DFT results

Calculations on a short-circuited TiN(111)/GaN(0001)/TiN(111) capacitor with a wurtzite film and N-terminated electrodes (8 cation planes thick, rock-salt TiN strained to fit the film, abrupt single-domain model, at the interface that the polarization points toward) with r²SCAN+rVV10 (remark: not checked against measurements; the electrode is strained by up to 6.6%; an electrode reconstructed) yield an interplanar distance from the film's interfacial cation layer to the nearest electrode plane of 1.94 Å, an interface-plane rumpling on the electrode side of 0.00 Å, a net Bader charge on the half of the electrode adjacent to the interface of -4.15 e/nm², an average Bader charge of the film's outermost N atoms of -1.60 e and a maximum N–cation rumpling at the film's termination (positive for N outward) of -0.63 Å. Calculations on a short-circuited TiN(111)/Al$_{0.67}$Sc$_{0.33}$N(0001)/TiN(111) capacitor with a wurtzite film and Ti-terminated electrodes (12 cation planes thick, ordered alloy with zigzag chains of the rarer cation, rock-salt TiN strained to fit the film, abrupt single-domain model, at the interface that the polarization points away from) with r²SCAN+rVV10 (remark: not checked against measurements; the electrode is strained by up to 5.6%) yield an interplanar distance from the film's interfacial cation layer to the nearest electrode plane of 2.46 Å, an interface-plane rumpling on the electrode side of 0.09 Å, a net Bader charge on the half of the electrode adjacent to the interface of 5.88 e/nm², an average Bader charge of the film's outermost N atoms of -2.18 e and a maximum N–cation rumpling at the film's termination (positive for N outward) of 0.85 Å. Calculations on a shorted capacitor of tetragonal (P4mm) BaTiO3 (001) between Ni-ended NiAl(001) electrodes (16 cation planes thick, ending in TiO2 below and BaO above, CsCl-type NiAl strained to fit the film, abrupt single-domain model, polarized toward the top interface, at the interface that the polarization points away from) with r²SCAN+rVV10 (remark: not checked against measurements) yield an interplanar distance from the film's interfacial cation layer to the nearest electrode plane of 2.01 Å, an interface-plane rumpling on the electrode side of 0.00 Å, a net Bader charge on the half of the electrode adjacent to the interface of 1.89 e/nm², an average Bader charge of the film's outermost O atoms of -1.22 e and a maximum O–cation rumpling at the film's termination (positive for O outward) of 0.12 Å. With r²SCAN+rVV10, we obtain for a short-circuited NiSi$_2$(111)/Al$_{0.67}$Sc$_{0.33}$N(0001)/NiSi$_2$(111) capacitor with a wurtzite film and Si-terminated electrodes (8 cation planes thick, ordered alloy with zigzag chains of the rarer cation, fluorite-type NiSi2 strained to fit the film, abrupt single-domain model, at the interface that the polarization points toward) (remark: not checked against measurements) an interplanar distance from the film's interfacial cation layer to the nearest electrode plane of 2.40 Å, an interface-plane rumpling on the electrode side of 0.17 Å, a net Bader charge on the half of the electrode adjacent to the interface of -3.98 e/nm², an average Bader charge of the film's outermost N atoms of -2.22 e and a maximum N–cation rumpling at the film's termination (positive for N outward) of -0.50 Å. With r²SCAN+rVV10, we obtain for the Mo/o-Hf$_{0.5}$Zr$_{0.5}$O$_2$/Mo stack in short circuit ((001)-oriented Pca2_1 film, (110)-oriented metal) (8 cation planes thick, ordered alloy, bcc Mo strained to fit the film, abrupt single-domain model, polarization counted from cubic fluorite, with 1 O removed for each outermost cation at its top interface, polarized away from the top interface, at the interface that the polarization points toward) (remark: not checked against measurements) an interplanar distance from the film's interfacial cation layer to the nearest electrode plane of 2.55 Å, an interface-plane rumpling on the electrode side of 0.35 Å, a net Bader charge on the half of the electrode adjacent to the interface of 0.32 e/nm², an average Bader charge of the film's outermost O atoms of -1.26 e and a maximum O–cation rumpling at the film's termination (positive for O outward) of 1.13 Å. With r²SCAN+rVV10, we obtain for a short-circuited Pt(001)/PbTiO$_3$(001)/Pt(001) capacitor with a tetragonal P4mm film (25 cation planes thick, ending in TiO2, fcc Pt strained to fit the film, abrupt single-domain model, at the interface that the polarization points toward) (remark: not checked against measurements) an interplanar distance from the film's interfacial cation layer to the nearest electrode plane of 2.06 Å, an interface-plane rumpling on the electrode side of 0.00 Å, a net Bader charge on the half of the electrode adjacent to the interface of -2.07 e/nm², an average Bader charge of the film's outermost O atoms of -1.19 e and a maximum O–cation rumpling at the film's termination (positive for O outward) of -0.41 Å. With r²SCAN+rVV10, we obtain for the short-circuited Al/o-Hf$_{0.5}$Zr$_{0.5}$O$_2$/Al heterostructure (polar Pca2_1 phase, all layers (111)-oriented) (6 cation planes thick, ordered alloy, fcc Al strained to fit the film, abrupt single-domain model, polarization counted from cubic fluorite, at the interface that the polarization points away from) (remark: not checked against measurements) an interplanar distance from the film's interfacial cation layer to the nearest electrode plane of 3.12 Å, an interface-plane rumpling on the electrode side of 0.69 Å, a net Bader charge on the half of the electrode adjacent to the interface of 2.88 e/nm², an average Bader charge of the film's outermost O atoms of -1.45 e and a maximum O–cation rumpling at the film's termination (positive for O outward) of 1.16 Å. Calculations on a shorted capacitor of polar (Pca21) HfO2 (001) between CoAl(110) electrodes (8 cation planes thick, CsCl-type CoAl strained to fit the film, abrupt single-domain model, polarization counted from cubic fluorite, at the interface that the polarization points away from) with r²SCAN+rVV10 (remark: not checked against measurements; the electrode is strained by up to 7.3%) yield an interplanar distance from the film's interfacial cation layer to the nearest electrode plane of 2.83 Å, an interface-plane rumpling on the electrode side of 0.85 Å, a net Bader charge on the half of the electrode adjacent to the interface of 4.71 e/nm², an average Bader charge of the film's outermost O atoms of -1.45 e and a maximum O–cation rumpling at the film's termination (positive for O outward) of 1.43 Å. Calculations on a P4mm PbTiO$_3$(001) ferroelectric capacitor with RuO$_2$-terminated SrRuO$_3$(001) top and bottom electrodes in short circuit (17 cation planes thick, ending in PbO, at -3% biaxial strain, cubic perovskite SrRuO3 strained to fit the film, abrupt single-domain model, at the interface that the polarization points toward) with r²SCAN+rVV10 (remark: not checked against measurements) yield an interplanar distance from the film's interfacial cation layer to the nearest electrode plane of 1.71 Å, an interface-plane rumpling on the electrode side of 0.24 Å, a net Bader charge on the half of the electrode adjacent to the interface of -3.76 e/nm², an average Bader charge of the film's outermost O atoms of -1.18 e and a maximum O–cation rumpling at the film's termination (positive for O outward) of -0.49 Å. Calculations on a shorted capacitor of polar (Pca21) Hf0.5Zr0.5O2 (111) between Ru(0001) electrodes (6 cation planes thick, ordered alloy, hcp Ru strained to fit the film, abrupt single-domain model, polarization counted from cubic fluorite, with 1/2 F added for each outermost cation at its top interface, polarized toward the top interface, at the interface that the polarization points away from) with r²SCAN+rVV10 (remark: not checked against measurements) yield an interplanar distance from the film's interfacial cation layer to the nearest electrode plane of 2.90 Å, an interface-plane rumpling on the electrode side of 0.15 Å, a net Bader charge on the half of the electrode adjacent to the interface of 1.43 e/nm², an average Bader charge of the film's outermost O atoms of -1.24 e and a maximum O–cation rumpling at the film's termination (positive for O outward) of 0.99 Å. Calculations on a shorted capacitor of tetragonal (P4mm) BaTiO3 (001) between V(001) electrodes (16 cation planes thick, ending in TiO2 below and BaO above, bcc V strained to fit the film, abrupt single-domain model, polarized away from the top interface, at the interface that the polarization points toward) with r²SCAN+rVV10 (remark: not checked against measurements; the electrode is strained by up to 5.9%) yield an interplanar distance from the film's interfacial cation layer to the nearest electrode plane of 1.92 Å, an interface-plane rumpling on the electrode side of 0.00 Å, a net Bader charge on the half of the electrode adjacent to the interface of 3.75 e/nm², an average Bader charge of the film's outermost O atoms of -1.30 e and a maximum O–cation rumpling at the film's termination (positive for O outward) of -0.01 Å. Calculations on the SrNbO$_3$(001)/wz-Al$_{0.67}$Sc$_{0.33}$N(0001)/SrNbO$_3$(001) heterostructure in short circuit with SrO electrode termination at both interfaces (8 cation planes thick, ordered alloy with zigzag chains of the rarer cation, cubic perovskite SrNbO3 strained to fit the film, abrupt single-domain model, at the interface that the polarization points toward) with r²SCAN+rVV10 (remark: not checked against measurements; an electrode reconstructed) yield an interplanar distance from the film's interfacial cation layer to the nearest electrode plane of 2.43 Å, an interface-plane rumpling on the electrode side of 0.80 Å, a net Bader charge on the half of the electrode adjacent to the interface of -1.88 e/nm², an average Bader charge of the film's outermost N atoms of -2.24 e and a maximum N–cation rumpling at the film's termination (positive for N outward) of 0.11 Å. Calculations on a short-circuited W(110)/Hf$_{0.5}$Zr$_{0.5}$O$_2$(100)/W(110) capacitor with a tetragonal (P42/nmc) film (8 cation planes thick, ordered alloy, clamped to the polar phase's lattice, pseudocubic indices, fourfold axis in the plane along the polar phase's long axis, bcc W strained to fit the film, abrupt single-domain model, at the wider of its two interfaces) with r²SCAN+rVV10 (remark: not checked against measurements) yield an interplanar distance from the film's interfacial cation layer to the nearest electrode plane of 2.67 Å, an interface-plane rumpling on the electrode side of 0.23 Å, a net Bader charge on the half of the electrode adjacent to the interface of 2.06 e/nm², an average Bader charge of the film's outermost O atoms of -1.27 e and a maximum O–cation rumpling at the film's termination (positive for O outward) of 1.20 Å. Calculations on a polar Pca2_1 Hf$_{0.5}$Zr$_{0.5}$O$_2$(001) slab between the Ti faces of two TiN(111) electrodes shorted together (8 cation planes thick, ordered alloy, at +2% biaxial strain, rock-salt TiN strained to fit the film, abrupt single-domain model, polarization counted from cubic fluorite, at the interface that the polarization points away from) with r²SCAN+rVV10 (remark: not checked against measurements) yield an interplanar distance from the film's interfacial cation layer to the nearest electrode plane of 2.74 Å, an interface-plane rumpling on the electrode side of 0.19 Å, a net Bader charge on the half of the electrode adjacent to the interface of 6.00 e/nm², an average Bader charge of the film's outermost O atoms of -1.41 e and a maximum O–cation rumpling at the film's termination (positive for O outward) of 1.64 Å. With r²SCAN+rVV10, we obtain for the Rh/o-Hf$_{0.5}$Zr$_{0.5}$O$_2$/Rh stack in short circuit ((001)-oriented Pca2_1 film, (111)-oriented metal) (8 cation planes thick, ordered alloy, fcc Rh strained to fit the film, abrupt single-domain model, polarization counted from cubic fluorite, at the interface that the polarization points away from) (remark: not checked against measurements; the electrode is strained by up to 5.4%) an interplanar distance from the film's interfacial cation layer to the nearest electrode plane of 3.00 Å, an interface-plane rumpling on the electrode side of 0.21 Å, a net Bader charge on the half of the electrode adjacent to the interface of 1.60 e/nm², an average Bader charge of the film's outermost O atoms of -1.16 e and a maximum O–cation rumpling at the film's termination (positive for O outward) of 1.34 Å. Calculations on a short-circuited RuAl(001)/Al$_{0.67}$Sc$_{0.33}$N(0001)/RuAl(001) capacitor with a wurtzite film and Al-terminated electrodes (8 cation planes thick, ordered alloy with zigzag chains of the rarer cation, CsCl-type RuAl strained to fit the film, abrupt single-domain model, at the interface that the polarization points toward) with r²SCAN+rVV10 (remark: not checked against measurements; the electrode is strained by up to 5.5%) yield an interplanar distance from the film's interfacial cation layer to the nearest electrode plane of 2.48 Å, an interface-plane rumpling on the electrode side of 0.17 Å, a net Bader charge on the half of the electrode adjacent to the interface of -1.76 e/nm², an average Bader charge of the film's outermost N atoms of -2.24 e and a maximum N–cation rumpling at the film's termination (positive for N outward) of -0.34 Å. With r²SCAN+rVV10, we obtain for a polar Pca2_1 Hf$_{0.5}$Zr$_{0.5}$O$_2$(001) slab between the O faces of two RuO$_2$(100) electrodes shorted together (8 cation planes thick, ordered alloy, rutile RuO2 strained to fit the film, abrupt single-domain model, polarization counted from cubic fluorite, at the interface that the polarization points toward) (remark: not checked against measurements; the film became distorted at an interface; the film reconstructed here) an interplanar distance from the film's interfacial cation layer to the nearest electrode plane of 1.51 Å, an interface-plane rumpling on the electrode side of 0.52 Å, a net Bader charge on the half of the electrode adjacent to the interface of -2.18 e/nm², an average Bader charge of the film's outermost O atoms of -1.14 e and a maximum O–cation rumpling at the film's termination (positive for O outward) of 1.28 Å. With r²SCAN+rVV10, we obtain for a shorted capacitor of tetragonal (P4mm) PbZr0.5Ti0.5O3 (001) between O-ended RuO2(101) electrodes (11 cation planes thick, ending in PbO, ordered alloy, rutile RuO2 strained to fit the film, single domain, at the interface that the polarization points away from) (remark: not checked against measurements; the electrode is strained by up to 5.5%; an interface reacted; the film reconstructed here) an interplanar distance from the film's interfacial cation layer to the nearest electrode plane of 1.93 Å, an interface-plane rumpling on the electrode side of 0.31 Å, a net Bader charge on the half of the electrode adjacent to the interface of 0.14 e/nm², an average Bader charge of the film's outermost O atoms of -1.05 e and a maximum O–cation rumpling at the film's termination (positive for O outward) of 1.04 Å. Calculations on the W(110)/wz-Al$_{0.67}$Sc$_{0.33}$N(0001)/W(110) heterostructure under short-circuit conditions (6 cation planes thick, ordered alloy with zigzag chains of the rarer cation, bcc W strained to fit the film, abrupt single-domain model, at the interface that the polarization points toward) with r²SCAN+rVV10 (remark: not checked against measurements) yield an interplanar distance from the film's interfacial cation layer to the nearest electrode plane of 2.61 Å, an interface-plane rumpling on the electrode side of 0.37 Å, a net Bader charge on the half of the electrode adjacent to the interface of -3.78 e/nm², an average Bader charge of the film's outermost N atoms of -2.21 e and a maximum N–cation rumpling at the film's termination (positive for N outward) of -0.32 Å. With r²SCAN+rVV10, we obtain for the Au/o-Hf$_{0.5}$Zr$_{0.5}$O$_2$/Au stack in short circuit ((001)-oriented Pca2_1 film, (111)-oriented metal) (8 cation planes thick, ordered alloy, fcc Au strained to fit the film, abrupt single-domain model, polarization counted from cubic fluorite, at the interface that the polarization points toward) (remark: not checked against measurements; an electrode reconstructed) an interplanar distance from the film's interfacial cation layer to the nearest electrode plane of 2.68 Å, an interface-plane rumpling on the electrode side of 0.56 Å, a net Bader charge on the half of the electrode adjacent to the interface of -2.34 e/nm², an average Bader charge of the film's outermost O atoms of -1.26 e and a maximum O–cation rumpling at the film's termination (positive for O outward) of 0.37 Å. With r²SCAN+rVV10, we obtain for the short-circuited Cu/o-Hf$_{0.5}$Zr$_{0.5}$O$_2$/Cu heterostructure (polar Pca2_1 phase, all layers (111)-oriented) (6 cation planes thick, ordered alloy, fcc Cu strained to fit the film, abrupt single-domain model, polarization counted from cubic fluorite, at the interface that the polarization points toward) (remark: not checked against measurements; the electrode is strained by up to 5.7%) an interplanar distance from the film's interfacial cation layer to the nearest electrode plane of 2.79 Å, an interface-plane rumpling on the electrode side of 0.45 Å, a net Bader charge on the half of the electrode adjacent to the interface of -0.72 e/nm², an average Bader charge of the film's outermost O atoms of -1.31 e and a maximum O–cation rumpling at the film's termination (positive for O outward) of 0.88 Å. Calculations on a short-circuited TiC(111)/AlN(0001)/TiC(111) capacitor with a wurtzite film and C-terminated electrodes (8 cation planes thick, rock-salt TiC strained to fit the film, abrupt single-domain model, at the interface that the polarization points toward) with r²SCAN+rVV10 (remark: not checked against measurements) yield an interplanar distance from the film's interfacial cation layer to the nearest electrode plane of 1.99 Å, an interface-plane rumpling on the electrode side of 0.00 Å, a net Bader charge on the half of the electrode adjacent to the interface of -8.04 e/nm², an average Bader charge of the film's outermost N atoms of -2.38 e and a maximum N–cation rumpling at the film's termination (positive for N outward) of -0.63 Å. Calculations on t-BaTiO$_3$(001) (space group P4mm) between VN(001) electrodes in short circuit (17 cation planes thick, ending in BaO, rock-salt VN strained to fit the film, abrupt single-domain model, at the interface that the polarization points toward) with r²SCAN+rVV10 (remark: not checked against measurements) yield an interplanar distance from the film's interfacial cation layer to the nearest electrode plane of 2.98 Å, an interface-plane rumpling on the electrode side of 0.44 Å, a net Bader charge on the half of the electrode adjacent to the interface of -1.13 e/nm², an average Bader charge of the film's outermost O atoms of -1.24 e and a maximum O–cation rumpling at the film's termination (positive for O outward) of -0.14 Å. Calculations on a short-circuited NbN(111)/ZnO(0001)/NbN(111) capacitor with a wurtzite film and Nb-terminated electrodes (8 cation planes thick, rock-salt NbN strained to fit the film, single domain, at the interface that the polarization points away from) with r²SCAN+rVV10 (remark: not checked against measurements; an interface reacted) yield an interplanar distance from the film's interfacial cation layer to the nearest electrode plane of 2.76 Å, an interface-plane rumpling on the electrode side of 0.00 Å, a net Bader charge on the half of the electrode adjacent to the interface of 4.72 e/nm², an average Bader charge of the film's outermost O atoms of -1.30 e and a maximum O–cation rumpling at the film's termination (positive for O outward) of 0.66 Å. With r²SCAN+rVV10, we obtain for a capacitor stack at 0 V (film: wurtzite AlN (0001), both electrodes: Ru (0001)) (10 cation planes thick, hcp Ru strained to fit the film, abrupt single-domain model, at the interface that the polarization points toward) (remark: not checked against measurements) an interplanar distance from the film's interfacial cation layer to the nearest electrode plane of 2.50 Å, an interface-plane rumpling on the electrode side of 0.03 Å, a net Bader charge on the half of the electrode adjacent to the interface of -5.52 e/nm², an average Bader charge of the film's outermost N atoms of -2.38 e and a maximum N–cation rumpling at the film's termination (positive for N outward) of -0.63 Å. With r²SCAN+rVV10, we obtain for the Pt(111)/wz-AlN(0001)/Pt(111) heterostructure under short-circuit conditions (12 cation planes thick, fcc Pt strained to fit the film, abrupt single-domain model, at the interface that the polarization points toward) (remark: not checked against measurements; an electrode reconstructed) an interplanar distance from the film's interfacial cation layer to the nearest electrode plane of 2.38 Å, an interface-plane rumpling on the electrode side of 0.09 Å, a net Bader charge on the half of the electrode adjacent to the interface of -6.80 e/nm², an average Bader charge of the film's outermost N atoms of -2.36 e and a maximum N–cation rumpling at the film's termination (positive for N outward) of -0.58 Å. With r²SCAN+rVV10, we obtain for the Pt(111)/wz-Al$_{0.67}$Sc$_{0.33}$N(0001)/Pt(111) heterostructure under short-circuit conditions (8 cation planes thick, ordered alloy with zigzag chains of the rarer cation, fcc Pt strained to fit the film, abrupt single-domain model, with 1/3 N removed and 1/3 O added for each outermost cation at its top interface, polarized toward the top interface, at the interface that the polarization points toward) (remark: not checked against measurements) an interplanar distance from the film's interfacial cation layer to the nearest electrode plane of 2.30 Å, an interface-plane rumpling on the electrode side of 0.09 Å, a net Bader charge on the half of the electrode adjacent to the interface of -6.94 e/nm², an average Bader charge of the film's outermost N atoms of -2.23 e, an average Bader charge of the film's outermost O atoms of -1.60 e and a maximum N–cation rumpling at the film's termination (positive for N outward) of -0.67 Å. With r²SCAN+rVV10, we obtain for a shorted capacitor of tetragonal (P4mm) PbTiO3 (001) between Ru-ended RuAl(001) electrodes (17 cation planes thick, ending in PbO, CsCl-type RuAl strained to fit the film, abrupt single-domain model, at the interface that the polarization points toward) (remark: not checked against measurements; the electrode is strained by up to 8.0%) an interplanar distance from the film's interfacial cation layer to the nearest electrode plane of 2.60 Å, an interface-plane rumpling on the electrode side of 0.14 Å, a net Bader charge on the half of the electrode adjacent to the interface of -1.39 e/nm², an average Bader charge of the film's outermost O atoms of -1.16 e and a maximum O–cation rumpling at the film's termination (positive for O outward) of -0.47 Å. Calculations on a polar Pca2_1 ZrO$_2$(001) slab between the Mo faces of two MoN(0001) electrodes shorted together (8 cation planes thick, NiAs-type MoN strained to fit the film, abrupt single-domain model, polarization counted from cubic fluorite, at the interface that the polarization points away from) with r²SCAN+rVV10 (remark: not checked against measurements; the electrode is strained by up to 7.6%) yield an interplanar distance from the film's interfacial cation layer to the nearest electrode plane of 2.91 Å, an interface-plane rumpling on the electrode side of 0.04 Å, a net Bader charge on the half of the electrode adjacent to the interface of 3.37 e/nm², an average Bader charge of the film's outermost O atoms of -1.26 e and a maximum O–cation rumpling at the film's termination (positive for O outward) of 1.37 Å. With r²SCAN+rVV10, we obtain for a polar Pca2_1 HfO$_2$(111) slab between the N faces of two MoN(0001) electrodes shorted together (6 cation planes thick, NiAs-type MoN strained to fit the film, abrupt single-domain model, polarization counted from cubic fluorite, at the interface that the polarization points away from) (remark: not checked against measurements; the electrode is strained by up to 5.9%; an electrode reconstructed) an interplanar distance from the film's interfacial cation layer to the nearest electrode plane of 2.48 Å, an interface-plane rumpling on the electrode side of 0.18 Å, a net Bader charge on the half of the electrode adjacent to the interface of -1.80 e/nm², an average Bader charge of the film's outermost O atoms of -1.04 e and a maximum O–cation rumpling at the film's termination (positive for O outward) of 1.18 Å. With r²SCAN+rVV10, we obtain for the Al(111)/wz-Al$_{0.67}$Sc$_{0.33}$N(0001)/Al(111) heterostructure under short-circuit conditions (8 cation planes thick, ordered alloy with zigzag chains of the rarer cation, fcc Al strained to fit the film, abrupt single-domain model, with 1 N added for each outermost cation at its top interface, polarized away from the top interface, at the interface that the polarization points away from) (remark: not checked against measurements; an electrode reconstructed) an interplanar distance from the film's interfacial cation layer to the nearest electrode plane of 2.98 Å, an interface-plane rumpling on the electrode side of 2.48 Å, a net Bader charge on the half of the electrode adjacent to the interface of 30.78 e/nm², an average Bader charge of the film's outermost N atoms of -2.32 e and a maximum N–cation rumpling at the film's termination (positive for N outward) of 2.97 Å. With r²SCAN+rVV10, we obtain for a (001)-oriented ferroelectric Hf$_{0.5}$Zr$_{0.5}$O$_2$ film (Pca2_1) sandwiched between short-circuited TaN(001) electrodes (8 cation planes thick, ordered alloy, rock-salt TaN strained to fit the film, abrupt single-domain model, polarization counted from cubic fluorite, at the interface that the polarization points toward) (remark: not checked against measurements; the electrode is strained by up to 6.9%) an interplanar distance from the film's interfacial cation layer to the nearest electrode plane of 2.41 Å, an interface-plane rumpling on the electrode side of 0.41 Å, a net Bader charge on the half of the electrode adjacent to the interface of -0.60 e/nm², an average Bader charge of the film's outermost O atoms of -1.34 e and a maximum O–cation rumpling at the film's termination (positive for O outward) of 0.53 Å.